* MFM capacitor at V = 0 (film: Pca21 Hf0.5Zr0.5O2 (001), both electrodes: TiN (111) with Ti termination), 8 cation planes thick, ordered alloy, rock-salt TiN strained to fit the film, single domain, polarization counted from cubic fluorite, with Sn in place of all the outermost cations at its top interface, polarized toward the top interface: PBEsol on r2SCAN+rVV10 geometries (remark: not checked against measurements; an interface reacted; the reference film became distorted at an interface) ΔΦBn (top interface, vs. stoichiometric interface) 1.29 eV